Within HSE06, TiZr$_2$Se$_6$ (20$\bar{1}$) [C2/m] (outermost layer 3 Se, subsurface Zr$_2$Ti, from the bulk band edges) is found to have a CBM depth below vacuum of 5.2 eV.

Mg$_2$CaSb$_2$ (10$\bar{1}$2) [P$\bar{3}$m1] (outermost layer half a plane of Ca, subsurface Mg, from the bulk band edges) was studied in HSE06, where its CBM depth below vacuum equals 2.3 eV.

ordered In$_{0.75}$Al$_{0.25}$Sb (101) [I$\bar{4}$2m] (outermost layer half a plane of In, subsurface Sb, from the bulk band edges) was studied in HSE06, where its CBM depth below vacuum equals 3.9 eV.

Within r2SCAN+rVV10, rock-salt PbTe (210) (outermost layer half a plane of PbTe, subsurface PbTe, from the bulk band edges) is found to have a CBM depth below vacuum of 3.8 eV. As measured, PbTe (Fm-3m) has an electron affinity of 4.6 eV.

HgCu$_2$SiTe$_3$S (010) [Cm] (outermost layer CuTe, subsurface HgSiTeS, from the bulk band edges) was studied in HSE06, where its CBM depth below vacuum equals 4.8 eV.

Within r2SCAN, Nb$_2$Mg$_2$O$_7$ (010) [C2/m] (outermost layer MgO$_2$, subsurface Nb$_2$O$_3$, from the bulk band edges) is found to have a CBM depth below vacuum of 3.5 eV.

MoPrO$_4$Br (001) [P$\bar{1}$] (outermost layer O, subsurface Br and Mo, from the bulk band edges) was studied in HSE06 (remark: 4f levels left out), where its CBM depth below vacuum equals 4.9 eV.

Within r2SCAN, BeMgSi$_2$P$_4$ (110) [I$\bar{4}$] (outermost layer MgSiP$_2$, subsurface P, from the bulk band edges) is found to have a CBM depth below vacuum of 3.7 eV.

Within r2SCAN, Ag$_3$RhP$_2$O$_8$ (110) [C2/m] (outermost layer AgO (out of AgPO), subsurface P (out of AgPO) and 2 O, from the bulk band edges) is found to have a CBM depth below vacuum of 4.4 eV.

Within r2SCAN+rVV10, the (10-10) surface of CaAgSb [P63mc] (ending in AgSb over 2 Ca, from the bulk band edges) is found to have a CBM depth below vacuum of 3.8 eV.

Within r2SCAN, NASICON-type AgTi$_2$P$_3$O$_{12}$ (10$\bar{1}$4) (outermost layer O, subsurface TiO, from the bulk band edges) is found to have a CBM depth below vacuum of 4.5 eV.

NbPr$_3$O$_4$Cl$_6$ (10$\bar{1}$0) [P6$_3$/m] (outermost layer Cl, subsurface Cl, from the bulk band edges) was studied in HSE06 (remark: 4f levels left out), where its CBM depth below vacuum equals 4.8 eV.